DFT results

1. MnFeCo3Ni3 in R-3m, #166, (0001) plane strained biaxially by +1.6%: DFT-PBEsol (remark: doubtful) ΔE vs. the undeformed cell 7.391 meV per atom
2. GeTaVS6, isolated sheet, uniaxially strained in-plane by +6%, normal to a shortest lattice vector: DFT (LDA) ΔE vs. the undeformed cell 24.82 meV per atom, σ2D (uniaxial, tensile positive) 3.841 N/m
3. ordered Ge0.875Si0.125 in Cmm2, #35, (001) plane strained biaxially by +1%: MS2 ΔE vs. the undeformed cell 2.411 meV per atom, average in-plane stress (tensile positive) 1.723 GPa
4. Cu4TiS4 in I-42m, #121, (001) plane strained biaxially by -1.5%: DFT (LDA) ΔE vs. the undeformed cell 3.066 meV per atom, average in-plane stress (tensile positive) -2.019 GPa
5. La2ZnTi3O10 in I-4m2, #119, (001) plane strained biaxially by +0.5%: SevenNet-l3i5 (machine-learned potential) ΔE vs. the undeformed cell 0.422 meV per atom, average in-plane stress (tensile positive) 1.065 GPa
6. NbMoCo4 in F-43m, #216, (001) plane strained biaxially by -2.4%: SevenNet-0 (machine-learned potential) ΔE vs. the undeformed cell 10.61 meV per atom, average in-plane stress (tensile positive) -5.803 GPa
7. ordered WSe1.5Te0.5, isolated sheet, uniaxially strained in-plane by +1.5%, normal to a shortest lattice vector: MACE-MPA-0 (machine-learned potential) ΔE vs. the undeformed cell 2.244 meV per atom, σ2D (uniaxial, tensile positive) 1.446 N/m
8. NiSc in Pm-3m, #221, (001) plane strained biaxially by +3%: MACE-MPA-0 (machine-learned potential) ΔE vs. the undeformed cell 17.65 meV per atom, average in-plane stress (tensile positive) 5.726 GPa
9. La3Ag3Si2Ge in P-6, #174, (0001) plane strained biaxially by -0.5%: PET-OMAD-S (machine-learned potential) ΔE vs. the undeformed cell 0.263 meV per atom, average in-plane stress (tensile positive) -0.392 GPa
10. InGaSeTe in P-3m1, #164, (0001) plane strained biaxially by +2%, remaining dimensions unchanged: MACE-MPA-0+D3(BJ) (machine-learned potential) ΔE vs. the undeformed cell 4.983 meV per atom, average in-plane stress (tensile positive) 1.301 GPa
11. alpha-quartz SiO2 in P3121, -2% biaxial strain in the (0001) plane: PET-OMat-S+D3(BJ) (machine-learned potential) ΔE vs. the undeformed cell 2.953 meV per atom, average in-plane stress (tensile positive) -1.934 GPa
12. TiHf2NbO8 in P2, #3, -1.5% uniaxial deformation along [010]: MACE-MPA-0 (machine-learned potential) ΔE vs. the undeformed cell 1.033 meV per atom, stress along the uniaxial loading direction (positive for tension) -1.611 GPa
13. Ba2SrIrO6 in Fm-3m, #225, -3% uniaxial deformation along [001]: PET-OMat-S (machine-learned potential) (remark: not the ground state) ΔE vs. the undeformed cell 10.15 meV per atom, stress along the uniaxial loading direction (positive for tension) -6.977 GPa
14. LiMnSeTe in Cm, #8, +3% uniaxial deformation along [100]: PET-OMat-S (machine-learned potential) ΔE vs. the undeformed cell 1.332 meV per atom, stress along the uniaxial loading direction (positive for tension) 0.648 GPa
15. CsLuC2O6 in C2/c, -1% uniaxial strain along [100]: PET-OMat-S (machine-learned potential) ΔE vs. the undeformed cell 0.170 meV per atom, stress along the uniaxial loading direction (positive for tension) -0.343 GPa
16. ZrGeSi2O8 in I-4, #82, (001) plane strained biaxially by +1.5%, remaining dimensions unchanged: rigid-ion Morse (force field) ΔE vs. the undeformed cell 9.241 meV per atom, average in-plane stress (tensile positive) 9.659 GPa